[r²SCAN-L] ZrIn2Ga [I4/mmm], at 1 GPa: density of states within about 0.2 eV of the Fermi level = 0.300 states/eV per atom, mean Fermi velocity = 7.334 10⁵ m/s
[HSE06] BaLa2Cd [P4mm]: density of states within about 0.2 eV of the Fermi level = 1.172 states/eV per atom, shear modulus (Hill average) = 12.92 GPa, Young's modulus (Hill average) = 31.96 GPa, elastic constant C11 = 39.18 GPa, elastic constant C12 = 8.88 GPa, elastic constant C13 = 14.83 GPa
[AM05] Nb₃Pd₂ [I4/mmm], (001)-plane biaxial strain: +3%: density of states within about 0.2 eV of the Fermi level = 0.908 states/eV per atom
[AM05] NiSi₂P₃ [Imm2], uniaxial strain ε = +1% along [100]: density of states within about 0.2 eV of the Fermi level = 0.253 states/eV per atom
[r²SCAN+SOC] Pb₄GeSn₃ [Cmm2]: density of states within about 0.2 eV of the Fermi level = 0.143 states/eV per atom
[r²SCAN+SOC] TiNbCN [R-3m]: density of states within about 0.2 eV of the Fermi level = 0.337 states/eV per atom
[HSE06] Nb5Pt [C2/m]: density of states within about 0.2 eV of the Fermi level = 0.572 states/eV per atom, shear modulus (Hill average) = 66.44 GPa, Young's modulus (Hill average) = 180.1 GPa, Poisson's ratio (Hill average) = 0.355, longitudinal speed of sound in a polycrystal = 5.295 km/s, transverse speed of sound in a polycrystal = 2.510 km/s
[OFR2] Hf₃TaO [Pm-3m]: density of states within about 0.2 eV of the Fermi level = 0.478 states/eV per atom
[MN15-L] Nb₃Te₂ [I4/mmm]: density of states within about 0.2 eV of the Fermi level = 0.465 states/eV per atom
[rMS-RPBEl] Cu₃AsS₄ [P-43m], (001)-plane biaxial strain: +1.6%: density of states within about 0.2 eV of the Fermi level = 0.334 states/eV per atom, energy relative to the unstrained cell = 2.398 meV/atom, mean in-plane stress, positive in tension = 1.632 GPa
[PBEsol] Ti₂Ru₄IrAl₃ [P4mm]: density of states within about 0.2 eV of the Fermi level = 0.473 states/eV per atom, shear modulus (Hill average) = 116.8 GPa, Young's modulus (Hill average) = 299.9 GPa, elastic constant C11 = 403.4 GPa, elastic constant C12 = 140.3 GPa, elastic constant C13 = 149.4 GPa
[AM05] CaMgRh₂Ge₂ [P-3m1]: density of states within about 0.2 eV of the Fermi level = 0.554 states/eV per atom